First-principles data

Sc3YGaN5 [Imm2] by DFT (LDA) (remark: doubtful: it includes the strain energy of another functional's geometry) -> formation enthalpy -2.0 eV per atom
Ge4SSe6Te [P3m1] by HSE06+D3(BJ) -> formation enthalpy -0.2 eV per atom
ordered Cd0.5Hg0.5Se [P-4m2] by TM -> formation enthalpy -0.3 eV per atom
CuZnScO3 [P3m1] by RPA@r2SCAN -> formation enthalpy -2.1 eV per atom
ordered ScSi0.25Ge0.75 [P-1], P-1 ordering, 50% unlike pairs by DFT (r2SCAN) -> formation enthalpy -0.9 eV per atom
Ca3Ga [P4/mmm] by DFT (LDA) -> formation enthalpy -0.3 eV per atom
Nb2S9 [C2/c] by r2SCAN+D3(BJ) -> formation enthalpy -0.8 eV per atom
FeSeO [P2_1/c] by hybrid DFT (HSE06) -> formation enthalpy -0.5 eV per atom
Nb3V3Fe2 [Fmmm], Fmmm ordering, 50% unlike pairs by DFT (PBEsol) -> formation enthalpy 0.0 eV per atom
Ag2Zn2AlGaTe6 [P1] by hybrid DFT (HSE06) -> formation enthalpy -0.5 eV per atom
MnFe4PdNi2 [Pmmm] by DFT (r2SCAN) (remark: doubtful: it includes the strain energy of another functional's geometry) -> formation enthalpy 0.0 eV per atom
LaAsS [Pnma] by DFT (PBEsol) -> formation enthalpy -1.7 eV per atom
rock-salt SnTe [Fm-3m] by RPA@r2SCAN -> formation enthalpy -0.3 eV per atom [measured: formation enthalpy = -0.315 eV/atom (298 K)]
Mn4Co2GaSi [P-4m2] by DFT (r2SCAN) (remark: doubtful: it includes the strain energy of another functional's geometry) -> formation enthalpy 0.0 eV per atom
LaAlSe3 [Pm-3m] by DFT (r2SCAN) -> formation enthalpy -1.3 eV per atom
Ba3Ta2O3S4 [P6_3] by BEEF-vdW -> formation enthalpy -2.3 eV per atom
BaHgGe [P6_3/mmc] by SG4 -> formation enthalpy -0.6 eV per atom
Hf3Ru4Sb [R-3m] by BEEF-vdW -> formation enthalpy -0.6 eV per atom
VRuFePt [Pmmm] by MACE-MPA-0 (machine-learned potential) -> formation enthalpy -0.3 eV per atom
LiGe2As3 [Imm2] by hybrid DFT (HSE06) -> formation enthalpy -0.2 eV per atom
Cd4SnSe2Te3 [R-3m] by WC (remark: doubtful: it includes the strain energy of another functional's geometry) -> formation enthalpy -0.4 eV per atom
Ca2TcO4 [I4/mmm] by MACE-MPA-0 (machine-learned potential) -> formation enthalpy -2.4 eV per atom
LaPdIn4Ga2 [P4/mmm] by DFT (r2SCAN) -> formation enthalpy -0.5 eV per atom
LuCu2As2 [P-3m1] by hybrid DFT (HSE06) (remark: doubtful: it includes the strain energy of another functional's geometry) -> formation enthalpy -0.7 eV per atom
IrMn8 [I4/mmm] by SevenNet-l3i5 (machine-learned potential) (remark: not the ground state) -> formation enthalpy -0.1 eV per atom
Rh3Zn2 [R-3m] by revTPSS (remark: doubtful: it includes the strain energy of another functional's geometry) -> formation enthalpy -0.1 eV per atom
CuCo3Au3In3 [P3m1] by PET-OMat-S (machine-learned potential) -> formation enthalpy 0.1 eV per atom
La4PtO8 [Cmmm] by DFT (r2SCAN) -> formation enthalpy -3.0 eV per atom
C20H10N4Se2 [P-1] by r2SCAN+D3(BJ) (remark: doubtful: it includes the strain energy of another functional's geometry) -> formation enthalpy 0.1 eV per atom
CaMgV2O7 [C2] by hybrid DFT (HSE06) -> formation enthalpy -2.8 eV per atom
PbCd4S5 [I4/mmm] by PET-OMat-S (machine-learned potential) -> formation enthalpy -0.5 eV per atom
Hg4Zn2Se5Te [P3m1] by DFT (PBEsol) -> formation enthalpy -0.3 eV per atom